DFT results

According to rev-vdW-DF2, Co(PF3)4 adsorbed on CoAl(110) exposing both Al and Co atoms has a shortest bond from adsorbate Co to surface Co of 2.58 Å, a shortest Co–Al bond length between adsorbate and surface of 2.67 Å, a shortest F–Co bond length between adsorbate and surface of 2.03 Å, a shortest P–Co bond length between adsorbate and surface of 2.12 Å, a length of the longest Co-P bond within the adsorbed species of 2.32 Å and a length of the longest F-P bond within the adsorbed species of 1.79 Å.

According to optB88-vdW on rev-vdW-DF2 geometries, an ordered monolayer of the phosphonic acid C12H27O3P (R-PO(OH)2 → RPO3H* + H*, R = dodecyl, H* on a surface anion) on bare rutile TiO2(110) (surface density 2.61 molecules per nm², 1 in each cell) (remark: this kind of calculation missed its lab check; sensitive to the slab's thickness; such changes were mostly too negative) has a coating-induced vacuum level shift without band bending of -1.17 eV.

According to r2SCAN on HSE06 geometries, the Zn–vacancy pair in Si (defect charge -2, total spin 1, approximate point group C3v) (remark: such values missed their lab check; not corrected for spin contamination) has an axial ZFS DSS from the spin-spin interaction alone of 520 MHz and a magnitude of the transverse zero-field splitting from dipolar spin-spin coupling alone of 0.00 MHz.

At the rev-vdW-DF2 level, CH2CC adsorbed on Mo(111) (remark: this method missed its lab check) shows an E_form using CH4 gas and H2 gas as references of 2.07 eV.

According to r2SCAN ΔSCF on r2SCAN+rVV10 geometries, an O atom (in C5HF6O2; bonded to C, and to Hf of the surface) of reacted hexafluoroacetylacetone (enol) (split into C5HF6O2 (on Hf) and H (on O)) on non-crystalline HfO2 carrying 6.7 OH per nm² of surface (adsorption density 0.84 nm⁻²) (remark: not checked against measurements; one small patch, and a learned potential made the glass; other products may be lower) has a core-level O 1s binding-energy shift (relative to O bonded to C in gaseous Hhfac) of -2.49 eV, an initial-state part of the O 1s shift (relative to O bonded to C in gaseous Hhfac) of -1.20 eV and a final-state (screening) part of the O 1s shift (relative to O bonded to C in gaseous Hhfac) of -1.29 eV.

According to r2SCAN+rVV10, the reaction WCl5 → WCl4* + Cl* (dissociative adsorption) on clean (111) surface of Rh (0.99 nm² supercell) (remark: this method missed its lab check on barriers; r2SCAN+rVV10's magnetism here may be an artefact) has an activation barrier from the adsorbed state of 0.16 eV, an energy of the transition state above the separated reactants of -4.42 eV and a backward reaction barrier of 0.35 eV.

According to harmonic transition-state theory on RPBE//rev-vdW-DF2, Ti(CH3)(ads) → Ti(CH2)(ads) + H(ads) on Al-terminated Al3Ti(110) (remark: the program warned about an electronic state; the barrier may be too low, as DFT didn't follow the whole path) has a 300 °C reverse rate constant per site at unit coverages, log10(k/s⁻¹) of 8.9.

According to RPBE+D4, Si substituting for Co at the coincidence interface of Si-terminated CoSi2(111) with two sheets of graphene (Γ_antisite = 1/(1.10 nm²), surface cells 3:7, twist θ = 10.9°, graphene strain ε = 0.1% and 0.1%) (remark: not checked against measurements; an idealized interface, with no sites tried inside the graphene) has an energy change on moving the solute from a substitutional site in bulk CoSi2 to the most stable segregation site of -1.40 eV.

According to rev-vdW-DF2, a ferromagnetic Ni(111) slab with one Ge-for-Ni substitution 2.0 Å below the surface has a height of Ge relative to the top atomic plane of the clean surface of -1.98 Å, an off-site displacement of Ge of 0.02 Å, a d_min(Ge–Ni) of 2.47 Å, a net Bader charge of Ge of 0.31 e, a change in the slab's magnetic moment of -2.8 μB and a maximum atomic displacement d_max in the host of 0.04 Å.

At the rev-vdW-DF2 level, the surface reaction SiFN(CH3)2* → SiN(CH3)2* + F* on the Ni-terminated δ-Ni2Si(100) surface (axes b < a < c) (remark: this method missed its lab check) shows an ETS − EIS, with the adsorbed reactant as initial state of 1.26 eV.

According to rev-vdW-DF2, scission of surface-bound Co(CH2CHCH2)(CO) into surface-bound Co(CO) and CH2CHCH2 on the Co/Si termination of CoSi2(110) (remark: this method missed its lab check; a much lower path may exist) has an ETS − EIS, with the adsorbed reactant as initial state of 1.33 eV.

According to r2SCAN+rVV10, AbA/BcB/CaC/AbA/BcB-stacked 5L WSe2 (registry given bottom first, anions in caps) has an interlayer spacing between layers 1 and 2 from the bottom (nearest atomic planes) of 3.278 Å, an interlayer spacing between layers 2 and 3 from the bottom (nearest atomic planes) of 3.270 Å, an interlayer spacing between layers 3 and 4 from the bottom (nearest atomic planes) of 3.270 Å and an interlayer spacing between layers 4 and 5 from the bottom (nearest atomic planes) of 3.277 Å.

At the HSE06 on r2SCAN geometries level, SnO2 (P42/mnm) with W on 4.17% of the Sn sites (1.1×10²¹ cm⁻³) (periodic array of neutral dopants, at the undoped r2SCAN lattice, no spin-orbit coupling) (remark: not checked against measurements; dopant states pin the Fermi level, so the carrier count is an estimate) shows an electron–dopant scattering potential (rms matrix element × cell volume) for states 0.65 Å⁻¹ apart and 1.50 eV from the band edge of 64 eV Å³.

According to r2SCAN+rVV10//rev-vdW-DF2, the reaction Ta(CH3O)* + H* → Ta* + CH3OH* on Al-terminated Al3Ta(110) (remark: this method puts whole depositions too far uphill) has a ΔE_rxn (species adsorbed separately) of 1.58 eV.

At the PBEsol on HSE06 geometries level, interstitial Ni in wurtzite GaN in P63mc (charge +1, spin 1/2, about Cs symmetry, nucleus: Ga with 4 N at 1.94 to 1.95 Å, 3.92 Å from the atom with the most spin, mean of 2 alike) (remark: the isotropic part lacks core polarization) shows a ⁶⁹Ga isotropic hyperfine coupling of 54.8 MHz and a ⁶⁹Ga anisotropic hyperfine parameter b (A∥ = a + 2b) of 6.77 MHz.

According to r2SCAN+rVV10, WF6/Si0.5Ge0.5(100)-p(2×2), bare surface, buckled dimers (associative (non-dissociative) adsorption at 0.82 nm⁻²) (remark: the gap nearly closes, so it's sensitive to the cell and method; one random arrangement of the alloy; at best metastable, as a reacted form is lower in r2SCAN+rVV10) has a deformation energy of the surface of 0.72 eV, a molecular deformation energy on adsorption of 1.58 eV, a ΔE_int of the deformed adsorbate and slab of -3.33 eV and a nonlocal dispersion contribution to the adsorption energy of -0.28 eV.

According to scalar-relativistic r2SCAN, the Fe–Sb pair (neutral atoms, isolated) (lowest-lying state found, taken as positive with the positive pole at Sb) has an electric dipole moment at an internuclear distance of 0.7 Å of -1.10 D, an electric dipole moment at an internuclear distance of 0.8 Å of 0.33 D, an electric dipole moment at an internuclear distance of 0.9 Å of -1.94 D, an electric dipole moment at an internuclear distance of 1 Å of -0.36 D, an electric dipole moment at an internuclear distance of 1.1 Å of -0.73 D and an electric dipole moment at an internuclear distance of 1.2 Å of -0.64 D.

At the DD-PBE0 on r2SCAN geometries level, amorphous SiOₓ (x = 1.5) containing one interstitial In atom (charge state +1, averaged over cells) (remark: not checked against measurements; the glass is a bond-switching model) shows an overall barrier to travel 10 Å from the most stable position of 1.48 eV.

At the transition-state theory on r2SCAN+rVV10 level, the reaction MoOCl4 → MoOCl3* + Cl* at a full inhibitor layer of butylphosphonic acid (bound by BuPO3H2 → PC4H10O3* + ½ H2; 5.6 per nm²) on bare TiN(100) (1.78 nm² cell, gas at 10 Pa) (remark: not checked against measurements; a surface atom is drawn up, over an unknown barrier; each molecule is taken to wait as the bound ion; from a constrained structure, not a true saddle; its electronic state is in doubt; the adsorbed precursor is ionized, so this holds only at about one per cell; the final products' energy is unknown; with estimated vibrations) shows a log10(r_net / s⁻¹) per site at 250 °C, competing reactions neglected of -47.3, a log10(r_net / s⁻¹) per site at 400 °C, competing reactions neglected of -36.7 and a log10(r_net / s⁻¹) per site at 550 °C, competing reactions neglected of -30.3.

According to r2SCAN ΔSCF, an O atom (of a hydroxyl; neighbours Ga at 1.96 Å (which has 4 O), Zn at 2.03 Å (4 O), In at 2.48 Å (5 O); H at 0.983 Å; 0.98 Å from the defect) at interstitial H (charge -1; as a hydroxyl; nearest metals Zn at 2.3 Å, Ga at 2.4 Å, Zn at 2.6 Å, Ga at 2.7 Å and Zn at 2.7 Å) in amorphous-phase InGaZnO4 (remark: a learned potential made the glass; the structure isn't a minimum in HSE06; it may ionize in a larger cell; metals trap two of the electrons, and in HSE06 such forms are almost never as stable as charge +1; includes a lasting rearrangement of the glass; without the cell's charged background, about 0.2 eV higher per unit of positive charge) has an O 1s XPS binding energy shift vs. the mean over O atoms in the defect-free film of 1.59 eV.

At the HSE06 hybrid DFT level, O on C's site next to a vacancy of C in 3C-SiC in F-43m (3C polytype, charge +1, spin 1/2, about Cs symmetry, nucleus: C with 4 Si at 1.87 to 2.02 Å, 3.42 Å from the atom with the most spin, mean of 2 alike) shows a smallest-magnitude principal value of the ¹³C hyperfine tensor of 35.3 MHz, a ¹³C hyperfine principal value A2 (intermediate in magnitude) of 35.6 MHz, a ¹³C hyperfine principal value Azz (largest in magnitude) of 49.9 MHz and a part of the ¹³C hyperfine constant a_iso due to core-electron spin polarization of -4.66 MHz.

At the ωB97M(2) with measured sublimation enthalpies and rev-vdW-DF2's formation energy of the solid level, the reaction Co(acac)2(g) + SiHCl3(g) → CoSi(s) + 2/3 CH2CCHCCH(g) + 4/3 C2H4(g) + 4 CO(g) + 2 H2(g) + 3 HCl(g) (acac: acetylacetonate) (remark: the same calculation in ωB97M-V missed its lab check) shows a ΔH_rxn(298 K) of 8.29 eV.

At the PBE0-D3(BJ)//ωB97X-D3(BJ) level, the gas-phase dissociative electron attachment e⁻ + CMe4 → CH2tBu + H⁻ (parent molecule: neopentane) (remark: not checked against measurements) shows a thermochemical onset at 0 K of 3.61 eV.

According to r2SCAN+rVV10//rev-vdW-DF2, SiClI adsorbed on the TiSi2 (131) facet terminated by silicon and titanium (C54 structure, a axis shortest, c axis longest) (remark: the same calculation in rev-vdW-DF2 missed its lab check) has a reaction energy of formation from gaseous HCl, SiH4, HI and H2 of -4.01 eV.